compound & space group & theory & remark & result \\
\hline
Zn3Cd3S5Se & P3m1, #156 & DFT-LDA & - & direction-averaged hole mass mh (harmonic mean) 0.292 m0 \\
ordered Cd0.25Zn0.75Se0.25Te0.75 & Amm2, #38 & PBEsol+D3(BJ) & - & direction-averaged hole mass mh (harmonic mean) 0.189 m0; Voigt–Reuss–Hill shear modulus 21.46 GPa; E_Hill 57.08 GPa; νH 0.330; polycrystalline longitudinal sound velocity 3.774 km/s \\
ordered Cs0.25K0.5Li0.25Cl & Cmmm, #65 & DFT (PBEsol) & doubtful & direction-averaged hole mass mh (harmonic mean) 1.591 m0 \\
Mg2BaO3 & P-3m1, #164 & r2SCAN meta-GGA & doubtful: two programs disagree under PBEsol & direction-averaged hole mass mh (harmonic mean) 1.015 m0 \\
PdPbF6 & R-3 & DFT (PBEsol) & - & direction-averaged hole mass mh (harmonic mean) 3.131 m0; Voigt–Reuss–Hill shear modulus 10.08 GPa; E_Hill 21.87 GPa; C11 18.76 GPa; C12 -4.78 GPa \\
LiSb3O4Cl2 & Amm2 & AM05 & - & direction-averaged hole mass mh (harmonic mean) 0.888 m0 \\
ZnGa2Se3S & Cm & HISS+SOC & - & direction-averaged hole mass mh (harmonic mean) 0.373 m0; Voigt–Reuss–Hill shear modulus 30.13 GPa; E_Hill 75.17 GPa; maximum zone-centre vibrational frequency of the computational cell 343.8 cm-1; formation energy referenced to the I-42m phases of ZnGa2Se4 and ZnGa2S4 4.842 meV atom⁻¹; νH 0.247 \\
InSbO3 & R3m, #160 & r2SCAN+rVV10 & doubtful & direction-averaged hole mass mh (harmonic mean) 1.872 m0 \\
ordered Cs1.5K0.5S & P-4m2, #115 & rSCAN & - & direction-averaged hole mass mh (harmonic mean) 2.177 m0 \\
SrCaNF & R3m, #160 & DFT (PBEsol) & doubtful & direction-averaged hole mass mh (harmonic mean) 3.976 m0 \\
CdBe2S2Se & Cmc21, #36 & r2SCAN meta-GGA & - & direction-averaged hole mass mh (harmonic mean) 0.448 m0 \\
PtHfSi & F-43m, #216 & WC & - & direction-averaged hole mass mh (harmonic mean) 0.429 m0 \\
ordered Ga0.5Al0.5BN2 & Amm2, #38 & DFT (PBEsol) & - & direction-averaged hole mass mh (harmonic mean) 0.619 m0; Voigt–Reuss–Hill shear modulus 178.4 GPa; E_Hill 437.4 GPa; νH 0.226; empirically predicted hardness HV 26.93 GPa \\
AlErO3 & R-3c, #167 & DFT (PBEsol) & doubtful & direction-averaged hole mass mh (harmonic mean) 4.294 m0 \\
Rb2PdF3I & Amm2 & DFT (PBEsol) & doubtful & direction-averaged hole mass mh (harmonic mean) 0.926 m0 \\
ZnHgBeTe3 & Imm2, #44 & DFT (PBEsol) & - & direction-averaged hole mass mh (harmonic mean) 0.163 m0; Voigt–Reuss–Hill shear modulus 22.81 GPa; E_Hill 59.45 GPa; νH 0.303; polycrystalline longitudinal sound velocity 3.514 km/s \\
NaIrSSe & R3m & vdW-DF2 & - & direction-averaged hole mass mh (harmonic mean) 1.001 m0 \\
SnHf2S3Se3 & R3, #146 & TPSS & - & direction-averaged hole mass mh (harmonic mean) 0.321 m0 \\
ordered Al0.75Ga0.25P0.25As0.25Sb0.5 & Amm2, #38 & DFT-LDA & doubtful: the gap is so narrow that the bands may be inverted & direction-averaged hole mass mh (harmonic mean) 0.157 m0 \\
NaCa2BiO & P4/mmm & SOGGA & - & direction-averaged hole mass mh (harmonic mean) 0.145 m0; Voigt–Reuss–Hill shear modulus 42.95 GPa; E_Hill 101.7 GPa; C11 109.2 GPa; C12 35.45 GPa \\
SnAuNaSe2 & P2/c, #13 & r2SCAN meta-GGA & - & direction-averaged hole mass mh (harmonic mean) 0.448 m0 \\
VNbMnO6 & P1, #1 & HSE06 hybrid DFT & doubtful & direction-averaged hole mass mh (harmonic mean) 5.510 m0 \\
B4PAs2Sb & Pmm2, #25 & DFT (PBEsol) & - & direction-averaged hole mass mh (harmonic mean) 0.239 m0; Voigt–Reuss–Hill shear modulus 118.8 GPa; E_Hill 276.2 GPa; νH 0.162; empirically predicted hardness HV 17.95 GPa \\
CaSc2Se4 & I422 & DFT-LDA & - & direction-averaged hole mass mh (harmonic mean) 0.884 m0 \\
CuYS2 & P-421m, #113 & r2SCAN meta-GGA & doubtful & direction-averaged hole mass mh (harmonic mean) 1.052 m0 \\
PbZrCdO5 & P-1, #2 & DFT (PBEsol) & doubtful & direction-averaged hole mass mh (harmonic mean) 3.162 m0 \\
Fr5CuO2Se & P4/mmm & r2SCAN meta-GGA & doubtful & direction-averaged hole mass mh (harmonic mean) 2.254 m0 \\
half-Heusler PbPtZr & - & DFT (PBEsol) & - & direction-averaged hole mass mh (harmonic mean) 0.344 m0; Voigt–Reuss–Hill shear modulus 57.90 GPa; E_Hill 152.0 GPa; C11 203.4 GPa; C12 101.6 GPa \\
SnPb4Se2Te3 & R3m & DFT (PBEsol) & doubtful: the gap is so narrow that the bands may be inverted & direction-averaged hole mass mh (harmonic mean) 0.106 m0 \\
SrBa2S3 & P-3m1, #164 & rev-vdW-DF2 & - & direction-averaged hole mass mh (harmonic mean) 0.514 m0; Voigt–Reuss–Hill shear modulus 29.19 GPa; E_Hill 72.21 GPa; C11 81.71 GPa; C12 23.62 GPa \\
Al2GaN2Sb & P21, #4 & DFT (PBEsol) & - & direction-averaged hole mass mh (harmonic mean) 0.389 m0; Voigt–Reuss–Hill shear modulus 61.57 GPa; E_Hill 158.6 GPa; νH 0.288; polycrystalline longitudinal sound velocity 6.367 km/s \\
ZnPb3Se4 & I-42m, #121 & r2SCAN meta-GGA & - & direction-averaged hole mass mh (harmonic mean) 0.527 m0 \\